formula & symmetry & system & method & remark & specific surface energy [J/m2] \\
\hline
Ca$_2$CoPd$_2$Si(110) slab & C2/m, monoclinic & non-spin-polarized & DFT-PBEsol & - & 1.15 \\
ScNb3B8 & P6/mmm & (11-21) surface & DFT (r2SCAN) & - & 2.51 \\
NbGe2 & P6222 & (22-43) surface & DFT (r2SCAN) & - & 1.59 \\
NaTlBr4 & P212121 & (101) surface & r2SCAN+rVV10 & - & 0.18 \\
BC$_3$N(11$\bar{2}$0) slab & R3m, rhombohedral & - & DFT (r2SCAN) & - & 4.40 \\
RbRa$_4$B$_3$N$_6$(100) slab & Im$\bar{3}$m, cubic & - & DFT (r2SCAN) & - & 0.62 \\
orthorhombic perovskite bismuth indate(310) slab & Pna2$_1$, orthorhombic & - & DFT (r2SCAN) & - & 0.85 \\
TeO$_2$F$_2$(101) slab & I4$_1$md, tetragonal & - & DFT (r2SCAN) & may be polar & 0.81 \\
barium sulfate(110) slab & F$\bar{4}$3m, cubic & - & DFT (r2SCAN) & perhaps lowered by a distortion & 0.28 \\
Mg$_3$Co$_2$(211) slab & P4$_1$32, cubic & - & DFT (r2SCAN) & - & 1.20 \\
praseodymium trihydride(501) slab & Pnnm, orthorhombic & - & DFT-PBEsol & - & 0.83 \\
GaBS$_3$(11$\bar{2}$3) slab & R$\bar{3}$c, rhombohedral & - & DFT (r2SCAN) & may be polar & 0.40 \\
Ti$_5$Si$_2$C$_3$ MAX phase(01$\bar{1}$8) slab & - & - & DFT (r2SCAN) & - & 2.34 \\
K$_2$Sb$_2$Te$_3$(01$\bar{1}$5) slab & R$\bar{3}$m, rhombohedral & - & r2SCAN+rVV10 & perhaps lowered by a distortion & 0.01 \\
Mn3Ge & Pm-3n & (100) surface & DFT (r2SCAN) & - & 1.41 \\
Ni$_2$VGe(10$\bar{1}$2) slab & P6$_3$/mmc, hexagonal & - & DFT (r2SCAN) & - & 1.78 \\
LiGeTe$_2$(101) slab & P2/m, monoclinic & - & r2SCAN+rVV10 & - & 0.34 \\
Mg3Co2Ru & P-3m1 & (10-10) surface & DFT-PBEsol & - & 1.05 \\
MgB4O7 & Iba2 & (001) surface & r2SCAN+rVV10 & - & 1.02 \\
WRu$_3$(0001) slab & P$\bar{6}$m2, hexagonal & - & DFT (r2SCAN) & - & 2.43 \\
Fe$_8$Al(11$\bar{2}$0) slab & R$\bar{3}$, rhombohedral & - & DFT (r2SCAN) & - & 2.56 \\
Ge$_2$TcO$_6$(11$\bar{1}$) slab & Pnnm, orthorhombic & - & DFT (r2SCAN) & - & 1.48 \\
Zr$_4$TaWTc$_4$C$_5$(100) slab & P4mm, tetragonal & - & DFT (r2SCAN) & - & 2.03 \\
AlIBr2 & P3112 & (10-10) surface & DFT (r2SCAN) & perhaps lowered by a distortion & 0.11 \\